With HSE06, we obtain for Ba₃ScHf₂O₉ (#164) a density of states within about 0.4 eV of the Fermi level of 0.481 states/eV per atom.
Calculations on nickel-site zinc in CaYNi₂As₂ (#194) (1 out of 12) with r²SCAN+rVV10 yield a density of states within about 0.4 eV of the Fermi level of 0.449 states/eV per atom.
Calculations on MgAu₆ (#123) with HSE06 yield a density of states within about 0.4 eV of the Fermi level of 0.239 states/eV per atom.
With AM05, we obtain for oxygen-site nitrogen (5-fold site) in güggenite (MgCu₂O₃) (x_N = 8.33%) a density of states within about 0.4 eV of the Fermi level of 0.346 states/eV per atom.
Calculations on the neutral sulfur vacancy in V₄AuC₂S (#187) (supercell of 32 atoms) with r2SCAN yield a density of states within about 0.4 eV of the Fermi level of 0.644 states/eV per atom.
With PBEsol, we obtain for silver-site platinum (site 1 of 3) in Sc₆IrAg₅ (#71) (1 out of 10) a density of states within about 0.4 eV of the Fermi level of 0.787 states/eV per atom.
With HSE06+D3(BJ), we obtain for the neutral selenium vacancy (site 4 of 5) in Zr₂TaSe₅Te (#1) (supercell of 36 atoms) a density of states within about 0.4 eV of the Fermi level of 0.286 states/eV per atom.
With HSE06, we obtain for the neutral iron vacancy in DyFe₄Cu₃O₁₂ (#204) (supercell of 40 atoms) (remark: doubtful: the run may have ended in a false, metastable or unconverged electronic or spin state) a density of states within about 0.4 eV of the Fermi level of 0.221 states/eV per atom, a spin polarisation near the Fermi level of -100 % and a largest spin moment on one atom of 5.204 μB.
With LDA, we obtain for V₂W₃N₅ (#8) a density of states within about 0.4 eV of the Fermi level of 0.509 states/eV per atom.
With r2SCAN, we obtain for the neutral lutetium vacancy in LuAg₄ (#12) (supercell of 30 atoms) a density of states within about 0.4 eV of the Fermi level of 0.335 states/eV per atom.
With r2SCAN, we obtain for the neutral germanium vacancy in La₃CoGa₃Ge₂ (#157) (supercell of 27 atoms) a density of states within about 0.4 eV of the Fermi level of 0.510 states/eV per atom, a spin polarisation near the Fermi level of 2.99 %, a net spin moment of the cell of 1.871 μB and a largest spin moment on one atom of 0.882 μB.
With HSEsol, we obtain for the neutral nitrogen vacancy (next to 3 Ge and 1 In) in Zn₃In₂Ge₃N₈ (#35) (supercell of 32 atoms) a density of states within about 0.4 eV of the Fermi level of 0.077 states/eV per atom.
With PBEsol, we obtain for a neutral Cr vacancy in Ta4Cr3 (P6/mmm) (28-atom cell) a density of states within about 0.4 eV of the Fermi level of 1.001 states/eV per atom.
Calculations on ScHfIrRh (#216) with HSE06 yield a density of states within about 0.4 eV of the Fermi level of 0.506 states/eV per atom.
With LDA, we obtain for nickel-site cobalt (12-fold site) in TiNi₅Si (#123) (1 out of 20) a density of states within about 0.4 eV of the Fermi level of 0.243 states/eV per atom.
Calculations on Sc₂Pd₂Sn (#127) with r²SCAN+SOC yield a density of states within about 0.4 eV of the Fermi level of 0.547 states/eV per atom.
With HSE06, we obtain for Zr₂AuAg (#139) a density of states within about 0.4 eV of the Fermi level of 0.841 states/eV per atom.
With HSE06, we obtain for Cr substituting for V (site 2 of 3) in V5Pd (C2/m) (1 in 20) a density of states within about 0.4 eV of the Fermi level of 0.625 states/eV per atom.
With rev-vdW-DF2, we obtain for indium-site thallium (site 1 of 4) in InGaTe₂ (#156) (x_Tl = 8.33%) a density of states within about 0.4 eV of the Fermi level of 0.054 states/eV per atom.
With r²SCAN+rVV10, we obtain for palladium-site copper (10-fold site) in Pd₅S₂ (#2) (1 out of 20) (remark: doubtful: the average over energy may be far from the value at the Fermi level itself, and can even change the other way) a density of states within about 0.4 eV of the Fermi level of 0.544 states/eV per atom.
With HSE06, we obtain for Ti substituting for Nb in NbV2 (Fd-3m) (1 in 8) a density of states within about 0.4 eV of the Fermi level of 1.138 states/eV per atom.
With TM, we obtain for NiAl₆ (#148) a density of states within about 0.4 eV of the Fermi level of 0.393 states/eV per atom.
Calculations on Ca substituting for La in LaRh3Ga2 (P6/mmm) (1 in 6) with HSE06 yield a density of states within about 0.4 eV of the Fermi level of 0.382 states/eV per atom.
Calculations on RuRh₇Pt₄ (#164) with vdW-DF3-opt1 yield a density of states within about 0.4 eV of the Fermi level of 1.455 states/eV per atom.
Calculations on Pt₂Cu₅Zn (#55) with HSE06 yield a density of states within about 0.4 eV of the Fermi level of 0.164 states/eV per atom.
With r2SCAN, we obtain for Ag substituting for Au in AuZnGe (F-43m) (1 in 8) a density of states within about 0.4 eV of the Fermi level of 0.269 states/eV per atom.
Calculations on the neutral manganese vacancy in MnFe₄Co₂Ni (#139) (supercell of 32 atoms) with PBEsol yield a density of states within about 0.4 eV of the Fermi level of 1.076 states/eV per atom, a spin polarisation near the Fermi level of -31.47 %, a net spin moment of the cell of 65.4 μB and a largest spin moment on one atom of 2.772 μB.
With HSE06, we obtain for a neutral Au-on-Ag antisite (site 3 of 7) in Au3Ag7In2 (P3m1) (48-atom cell) a density of states within about 0.4 eV of the Fermi level of 0.281 states/eV per atom.
With N12-SX, we obtain for Ba2TaAs3 (Cmcm) a density of states within about 0.4 eV of the Fermi level of 0.211 states/eV per atom.
Calculations on the neutral selenium vacancy (next to 1 Mo and 2 Ta) in a sheet of TaMoSe₄ (supercell of 36 atoms) with PBEsol yield a density of states within about 0.4 eV of the Fermi level of 0.481 states/eV per atom.
Calculations on tin-site gallium in Ca₄SnP (#123) (1 out of 4) with LDA yield a density of states within about 0.4 eV of the Fermi level of 0.475 states/eV per atom.
Calculations on aluminum-site zinc (site 2 of 2) in V₁₂Al₃Ge (#47) (1 out of 6) with r²SCAN+D3(BJ)-ATM yield a density of states within about 0.4 eV of the Fermi level of 1.280 states/eV per atom.